HSEsol gives the neutral In vacancy (V$_{\mathrm{In}}$) in InO$_3$Sc [R$\bar{3}$, rhombohedral] (40-atom cell) a calculated maximum gap around the Fermi energy of 2.709 eV, a calculated energy gap between occupied and unoccupied states of 1.785 eV, a net magnetic moment of the simulation cell (spin only) of 3 Bohr magnetons and a maximum site-projected spin moment of 0.648 Bohr magnetons.

DFT-HSE06 predicts that a neutral Hf-on-Ti antisite (site 2 of 2) in HfZrTi2Se8 [Pm] (24-atom cell) has a calculated maximum gap around the Fermi energy of 1.171 eV and a calculated energy gap between occupied and unoccupied states of 1.171 eV.

DFT-PBE gives bismuth oxyselenide [I4/mmm, tetragonal] a calculated maximum gap around the Fermi energy of 0.415 eV and a calculated energy gap between occupied and unoccupied states of 0.415 eV.

GFN1-xTB (tight binding) gives GeN$_8$Si$_5$ [Pm, monoclinic] a calculated maximum gap around the Fermi energy of 3.916 eV and a calculated energy gap between occupied and unoccupied states of 3.916 eV.

DFT-HSE06 gives a neutral Cu interstitial in TiSnS2Se2 [P3m1] (24-atom cell) a calculated maximum gap around the Fermi energy of 0.637 eV and a calculated energy gap between occupied and unoccupied states of 0.000 eV.

HSE03 predicts that neutral interstitial O (O$_{\mathrm{i}}$) in Ba$_3$KO$_9$Ru$_2$ [P6$_3$/mmc, hexagonal] (30-atom cell) has a calculated maximum gap around the Fermi energy of 0.346 eV, a calculated energy gap between occupied and unoccupied states of 0.073 eV, a net magnetic moment of the simulation cell (spin only) of 8 Bohr magnetons and a maximum site-projected spin moment of 1.421 Bohr magnetons.

HSE06@PBE predicts that the neutral O vacancy (V$_{\mathrm{O}}$) (site 2 of 2) in beta-potassium carbonate (36-atom cell) has a calculated maximum gap around the Fermi energy of 4.098 eV and a calculated energy gap between occupied and unoccupied states of 4.098 eV.

DFT-r2SCAN gives F substituting for O (site 3 of 10) in YScSiO5 [C2] (1 in 20) a calculated maximum gap around the Fermi energy of 4.717 eV and a calculated energy gap between occupied and unoccupied states of 0.416 eV.

DFT-r2SCAN predicts that HfTiO4 [P21/m] has a calculated maximum gap around the Fermi energy of 3.591 eV and a calculated energy gap between occupied and unoccupied states of 3.591 eV. In experiments on HfTiO4 (orthorhombic, Pbcn), the optical gap is 3.42 eV (film, annealed, indirect allowed transition, XPS Hf:Ti 0.38:0.62, optical absorption).

rSCAN gives the neutral C vacancy (V$_{\mathrm{C}}$) in calcium cyanamide [C2/m, monoclinic] (under -0.5% of biaxial strain in the (0001) plane, 32-atom cell) a calculated maximum gap around the Fermi energy of 2.403 eV and a calculated energy gap between occupied and unoccupied states of 1.408 eV.

r2SCAN+D4 gives the neutral H vacancy (V$_{\mathrm{H}}$) (site 1 of 2) in AsCuH$_2$O$_4$ [Pna2$_1$, orthorhombic] (32-atom cell) a calculated maximum gap around the Fermi energy of 0.608 eV and a calculated energy gap between occupied and unoccupied states of 0.000 eV.

HSE06@PBE predicts that neutral Si on the Ge site (Si$_{\mathrm{Ge}}$) in GeSi$_2$ [C2/m, monoclinic] (36-atom cell) has a calculated maximum gap around the Fermi energy of 1.234 eV and a calculated energy gap between occupied and unoccupied states of 1.234 eV.